| compound | system | functional | remark | total energy difference with respect to the wurtzite phase [meV per formula unit] |
|---|---|---|---|---|
| Sc-doped layered hexagonal GaN (66.7% of cation sites, layers held flat) | stress-free, one quasi-random Sc32Ga16N48 cell | HSE06 on r2SCAN+rVV10 geometries | not checked against measurements | 10.9 |
| Yb-doped layered hexagonal GaN (16.7% of cation sites, layers held flat) | stress-free, one quasi-random Ga40Yb8N48 cell | DFT-r2SCAN | not checked against measurements | 360.8 |
| rock salt-type Ga$_{0.75}$Sc$_{0.25}$N:La (2.08% of cations) | stress-free, one quasi-random Ga35Sc12LaN48 cell | HSE06 on r2SCAN+rVV10 geometries | the same calculation in r2SCAN+rVV10 missed its lab check | 548.1 |
| calcium and germanium co-doped AlN, hexagonal BN-like polymorph with planarity enforced, 8.33% and 8.33% of cation sites respectively | stress-free, one quasi-random Al40Ca4Ge4N48 cell | HSE06 on r2SCAN+rVV10 geometries | not checked against measurements | 251.0 |